First-principles data

Q: What does PBEsol give for LaCoO3 in #74 (cell parameters taken from LaAlO3)?
A: The average nearest-neighbor distance is 2.004 Å and the avg. NN distance at the Co site (6 neighbors) is 1.909 Å.

Task: estimate the r2SCAN+rVV10 result for HfMoSe2Te2 in #164 (cell parameters taken from HfZrSe2Te2).
Answer: average nearest-neighbor distance 2.739 Å and avg. NN distance at the Mo site (6 neighbors) 2.784 Å

Q: What does r2SCAN give for Ta3Li2 in #139 (cell parameters taken from Ta3Cu2)?
A: The average nearest-neighbor distance is 2.683 Å and the avg. NN distance at the Li site (14 neighbors) is 2.891 Å.

Q: What does r2SCAN give for HfTi2NbN4 in #25 (cell parameters taken from HfZr2NbN4)?
A: The average nearest-neighbor distance is 2.246 Å and the avg. NN distance at the Ti site (6 neighbors) is 2.265 Å.

Q: What does r2SCAN give for ordered Hg0.5Zn0.5SnSb2 in #82 (sheared by +1.5% between the [110] and [001] axes)?
A: The average nearest-neighbor distance is 2.719 Å, the smallest first-neighbour distance of mercury is 2.798 Å and the maximum first-shell bond length around mercury is 2.805 Å.

Q: What does r2SCAN give for MgRuO4 in #30 (under biaxial strain of +1.6% in the (001) plane, other dimensions fixed)?
A: The average nearest-neighbor distance is 1.890 Å, the smallest first-neighbour distance of magnesium is 2.046 Å and the maximum first-shell bond length around magnesium is 2.124 Å.

Q: What does r2SCAN give for ordered In0.625Al0.375As in #160 (cell parameters taken from In5Al3P8)?
A: The average nearest-neighbor distance is 2.459 Å and the avg. NN distance at the As site (4 neighbors) is 2.490 Å.

Task: estimate the r2SCAN result for BaYCuSe3 in #63 (under biaxial strain of -3% in the (001) plane, other dimensions fixed).
Answer: average nearest-neighbor distance 2.630 Å, smallest first-neighbour distance of selenium 2.447 Å and maximum first-shell bond length around selenium 2.810 Å